PtCoGa [C2/m] | MACE-MPA-0 (machine-learned potential) | polycrystalline shear modulus in the Voigt-Reuss-Hill approximation 53.08 GPa | VRH Young's modulus 144.6 GPa | Poisson's ratio (Voigt–Reuss–Hill average) 0.362 | longitudinal sound velocity v_l (polycrystalline) 4.327 km/s | polycrystalline transverse sound velocity 2.012 km/s | elastic-constant Debye temperature T_D 282.1 K
orthorhombic GdCoPbSi2 [Aem2] | PET-OMat-S (machine-learned potential) | polycrystalline shear modulus in the Voigt-Reuss-Hill approximation 33.24 GPa | VRH Young's modulus 87.85 GPa | highest zone-center phonon frequency of the computed cell 384.9 cm⁻¹ | energy difference ΔE with respect to the I4mm ordered configuration -54.40 meV per atom | Poisson's ratio (Voigt–Reuss–Hill average) 0.322 | longitudinal sound velocity v_l (polycrystalline) 3.929 km/s
hexagonal In3Sb2Te [P63/mmc] | PET-MAD-S 1.6 (machine-learned potential) | polycrystalline shear modulus in the Voigt-Reuss-Hill approximation 13.89 GPa | VRH Young's modulus 38.08 GPa | elastic stiffness coefficient c11 70.90 GPa | elastic stiffness coefficient c12 40.47 GPa | elastic stiffness coefficient c13 36.23 GPa | elastic stiffness coefficient c33 75.24 GPa
tetragonal Ti4NbMoNi2 [P4/mmm] | SevenNet-l3i5 (machine-learned potential) | polycrystalline shear modulus in the Voigt-Reuss-Hill approximation 24.02 GPa | VRH Young's modulus 68.52 GPa | elastic stiffness coefficient c11 202.8 GPa | elastic stiffness coefficient c12 135.3 GPa | elastic stiffness coefficient c13 147.3 GPa | elastic stiffness coefficient c33 152.3 GPa
rhombohedral SrSnF6 [R-3m] | DFT-r2SCAN (remark: doubtful: the cell is unstable against strain in DFT) | polycrystalline shear modulus in the Voigt-Reuss-Hill approximation 16.34 GPa | VRH Young's modulus 45.21 GPa | elastic stiffness coefficient c11 88.81 GPa | elastic stiffness coefficient c12 68.79 GPa | elastic stiffness coefficient c13 34.34 GPa | elastic stiffness coefficient c33 130.8 GPa
tetragonal WNi3AlGa [P4mm] | PET-OMat-S (machine-learned potential) | polycrystalline shear modulus in the Voigt-Reuss-Hill approximation 54.81 GPa | VRH Young's modulus 149.5 GPa | Poisson's ratio (Voigt–Reuss–Hill average) 0.363 | longitudinal sound velocity v_l (polycrystalline) 5.035 km/s | polycrystalline transverse sound velocity 2.331 km/s | elastic-constant Debye temperature T_D 336.6 K
FeGaAl [I4mm] | PET-OMat-S (machine-learned potential) | polycrystalline shear modulus in the Voigt-Reuss-Hill approximation 72.30 GPa | VRH Young's modulus 182.5 GPa | elastic stiffness coefficient c11 168.9 GPa | elastic stiffness coefficient c12 102.9 GPa | elastic stiffness coefficient c13 103.1 GPa | elastic stiffness coefficient c33 197.0 GPa
CoAg2Cu2 [I4/mmm] | EAM (force field) | polycrystalline shear modulus in the Voigt-Reuss-Hill approximation 36.48 GPa | VRH Young's modulus 99.32 GPa | elastic stiffness coefficient c11 170.9 GPa | elastic stiffness coefficient c12 73.26 GPa | elastic stiffness coefficient c13 111.5 GPa | elastic stiffness coefficient c33 140.5 GPa
hexagonal Fe4ZnGaN2 [P-6m2] | PET-OMat-S (machine-learned potential) (remark: doubtful: it relaxed to a cell whose proportions differ from the given one's by over 8%) | polycrystalline shear modulus in the Voigt-Reuss-Hill approximation 59.42 GPa | VRH Young's modulus 153.8 GPa | elastic stiffness coefficient c11 188.7 GPa | elastic stiffness coefficient c12 94.03 GPa | elastic stiffness coefficient c13 83.07 GPa | elastic stiffness coefficient c33 223.6 GPa
FeNi5 [Cmmm] | EAM (force field) | polycrystalline shear modulus in the Voigt-Reuss-Hill approximation 75.20 GPa | VRH Young's modulus 196.1 GPa | Poisson's ratio (Voigt–Reuss–Hill average) 0.304 | longitudinal sound velocity v_l (polycrystalline) 5.516 km/s | polycrystalline transverse sound velocity 2.928 km/s | elastic-constant Debye temperature T_D 437.8 K
tetragonal Os4Pd5 [I4/mmm] | PET-OMat-S (machine-learned potential) | polycrystalline shear modulus in the Voigt-Reuss-Hill approximation 109.5 GPa | VRH Young's modulus 283.5 GPa | elastic stiffness coefficient c11 361.1 GPa | elastic stiffness coefficient c12 135.2 GPa | elastic stiffness coefficient c13 183.2 GPa | elastic stiffness coefficient c33 350.0 GPa
orthorhombic SiSSe [Pmm2] | r²SCAN+D3(BJ) | polycrystalline shear modulus in the Voigt-Reuss-Hill approximation 18.07 GPa | VRH Young's modulus 45.81 GPa | Poisson's ratio (Voigt–Reuss–Hill average) 0.268
orthorhombic Mg3Be2Se2Te3 [Imm2] | DFT-r2SCAN | polycrystalline shear modulus in the Voigt-Reuss-Hill approximation 20.35 GPa | VRH Young's modulus 53.81 GPa | Poisson's ratio (Voigt–Reuss–Hill average) 0.322 | longitudinal sound velocity v_l (polycrystalline) 4.401 km/s | polycrystalline transverse sound velocity 2.256 km/s
tetragonal ordered Ga0.2Al0.8P [I-4m2] | GFN1-xTB (tight binding) | polycrystalline shear modulus in the Voigt-Reuss-Hill approximation 37.46 GPa | VRH Young's modulus 94.83 GPa | elastic stiffness coefficient c11 125.2 GPa | elastic stiffness coefficient c12 26.99 GPa | elastic stiffness coefficient c13 50.54 GPa | elastic stiffness coefficient c33 100.5 GPa
trigonal SrRhO6Br [P312] | MACE-MPA-0+D3(BJ) (machine-learned potential) | polycrystalline shear modulus in the Voigt-Reuss-Hill approximation 29.70 GPa | VRH Young's modulus 77.10 GPa | elastic stiffness coefficient c11 137.5 GPa | elastic stiffness coefficient c12 59.02 GPa | elastic stiffness coefficient c13 35.54 GPa | elastic stiffness coefficient c33 74.54 GPa
PtPbH6 [R-3m] | PET-OMat-S (machine-learned potential) | polycrystalline shear modulus in the Voigt-Reuss-Hill approximation 18.92 GPa | VRH Young's modulus 48.76 GPa | elastic stiffness coefficient c11 69.45 GPa | elastic stiffness coefficient c12 20.91 GPa | elastic stiffness coefficient c13 23.23 GPa | elastic stiffness coefficient c33 72.65 GPa
monoclinic SrAuSe2 [C2/m] | MACE-MPA-0 (machine-learned potential) | polycrystalline shear modulus in the Voigt-Reuss-Hill approximation 10.14 GPa | VRH Young's modulus 27.89 GPa | Poisson's ratio (Voigt–Reuss–Hill average) 0.375 | longitudinal sound velocity v_l (polycrystalline) 2.798 km/s | polycrystalline transverse sound velocity 1.251 km/s | elastic-constant Debye temperature T_D 137.8 K
tetragonal MoRu5CoAl5 [I-4m2] | PET-OMat-S (machine-learned potential) | polycrystalline shear modulus in the Voigt-Reuss-Hill approximation 106.5 GPa | VRH Young's modulus 273.4 GPa | elastic stiffness coefficient c11 352.7 GPa | elastic stiffness coefficient c12 140.0 GPa | elastic stiffness coefficient c13 136.7 GPa | elastic stiffness coefficient c33 356.8 GPa
hexagonal TaMnGaC [P-6m2] | PET-OMat-S (machine-learned potential) | polycrystalline shear modulus in the Voigt-Reuss-Hill approximation 97.92 GPa | VRH Young's modulus 243.8 GPa | elastic stiffness coefficient c11 287.6 GPa | elastic stiffness coefficient c12 104.2 GPa | elastic stiffness coefficient c13 101.2 GPa | elastic stiffness coefficient c33 247.9 GPa
orthorhombic La2PdPtAu2Al4 [Amm2] | PET-OMat-S (machine-learned potential) | polycrystalline shear modulus in the Voigt-Reuss-Hill approximation 23.62 GPa | VRH Young's modulus 65.48 GPa | Poisson's ratio (Voigt–Reuss–Hill average) 0.386 | longitudinal sound velocity v_l (polycrystalline) 3.822 km/s | polycrystalline transverse sound velocity 1.648 km/s | elastic-constant Debye temperature T_D 202.1 K
V4GaSi [P4/mmm] | PET-MAD-S 1.6 (machine-learned potential) | polycrystalline shear modulus in the Voigt-Reuss-Hill approximation 72.51 GPa | VRH Young's modulus 190.0 GPa | elastic stiffness coefficient c11 215.5 GPa | elastic stiffness coefficient c12 159.6 GPa | elastic stiffness coefficient c13 121.3 GPa | elastic stiffness coefficient c33 265.0 GPa
hexagonal BBr3 [P63/m], pressure: 8 GPa | r²SCAN+D3(BJ) | polycrystalline shear modulus in the Voigt-Reuss-Hill approximation 24.16 GPa | VRH Young's modulus 62.37 GPa | elastic stiffness coefficient c11 100.0 GPa | elastic stiffness coefficient c12 31.11 GPa | elastic stiffness coefficient c13 27.85 GPa
rhombohedral LaGaB2O6 [R-3], using the YGaB2O6 cell parameters | SevenNet-0 (machine-learned potential) | polycrystalline shear modulus in the Voigt-Reuss-Hill approximation 55.88 GPa | VRH Young's modulus 151.8 GPa | elastic stiffness coefficient c11 334.5 GPa | elastic stiffness coefficient c12 160.9 GPa | elastic stiffness coefficient c13 134.3 GPa | elastic stiffness coefficient c33 179.1 GPa
XA-type Fe2CoSi | MACE-MPA-0 (machine-learned potential) | polycrystalline shear modulus in the Voigt-Reuss-Hill approximation 98.73 GPa | VRH Young's modulus 257.3 GPa | elastic stiffness coefficient c11 295.8 GPa | elastic stiffness coefficient c12 179.2 GPa | elastic stiffness coefficient c44 140.6 GPa | Poisson's ratio (Voigt–Reuss–Hill average) 0.303
rhombohedral Ag2Cu3 [R-3m] | PET-OMat-S (machine-learned potential) | polycrystalline shear modulus in the Voigt-Reuss-Hill approximation 31.05 GPa | VRH Young's modulus 85.39 GPa | elastic stiffness coefficient c11 170.6 GPa | elastic stiffness coefficient c12 95.20 GPa | elastic stiffness coefficient c13 80.36 GPa | elastic stiffness coefficient c33 173.7 GPa
orthorhombic CaMg5Ga2 [Immm] | PET-OMAD-S (machine-learned potential) | polycrystalline shear modulus in the Voigt-Reuss-Hill approximation 20.89 GPa | VRH Young's modulus 53.16 GPa | Poisson's ratio (Voigt–Reuss–Hill average) 0.273 | longitudinal sound velocity v_l (polycrystalline) 4.930 km/s | polycrystalline transverse sound velocity 2.756 km/s | elastic-constant Debye temperature T_D 322.5 K
orthorhombic ordered Sr0.2Ba0.8Se0.8S0.2 [Immm] | PET-OMat-S (machine-learned potential) | polycrystalline shear modulus in the Voigt-Reuss-Hill approximation 22.39 GPa | VRH Young's modulus 56.01 GPa | Poisson's ratio (Voigt–Reuss–Hill average) 0.251 | longitudinal sound velocity v_l (polycrystalline) 3.822 km/s | polycrystalline transverse sound velocity 2.204 km/s | elastic-constant Debye temperature T_D 221.7 K
tetragonal MgNiGa5 [P4/mmm] | SevenNet-0 (machine-learned potential) | polycrystalline shear modulus in the Voigt-Reuss-Hill approximation 9.68 GPa | VRH Young's modulus 27.64 GPa | elastic stiffness coefficient c11 89.91 GPa | elastic stiffness coefficient c12 47.72 GPa | elastic stiffness coefficient c13 54.89 GPa | elastic stiffness coefficient c33 79.28 GPa
Y6In2O [Fm-3m] | MACE-MPA-0 (machine-learned potential) | polycrystalline shear modulus in the Voigt-Reuss-Hill approximation 31.94 GPa | VRH Young's modulus 80.98 GPa | elastic stiffness coefficient c11 90.93 GPa | elastic stiffness coefficient c12 41.64 GPa | elastic stiffness coefficient c44 38.00 GPa | Poisson's ratio (Voigt–Reuss–Hill average) 0.268
tetragonal YInOSe2 [P4/nmm] | MACE-MPA-0 (machine-learned potential) | polycrystalline shear modulus in the Voigt-Reuss-Hill approximation 30.94 GPa | VRH Young's modulus 80.50 GPa | elastic stiffness coefficient c11 119.0 GPa | elastic stiffness coefficient c12 38.86 GPa | elastic stiffness coefficient c13 50.97 GPa | elastic stiffness coefficient c33 88.67 GPa
cubic FeCo4Pt [F-43m] | MACE-MPA-0 (machine-learned potential) | polycrystalline shear modulus in the Voigt-Reuss-Hill approximation 99.37 GPa | VRH Young's modulus 260.1 GPa | elastic stiffness coefficient c11 340.3 GPa | elastic stiffness coefficient c12 169.4 GPa | elastic stiffness coefficient c44 109.9 GPa | Poisson's ratio (Voigt–Reuss–Hill average) 0.308
TaCu2 [Fd-3m] | MACE-MPA-0 (machine-learned potential) | polycrystalline shear modulus in the Voigt-Reuss-Hill approximation 63.22 GPa | VRH Young's modulus 168.1 GPa | elastic stiffness coefficient c11 244.5 GPa | elastic stiffness coefficient c12 123.8 GPa | elastic stiffness coefficient c44 65.21 GPa | Poisson's ratio (Voigt–Reuss–Hill average) 0.329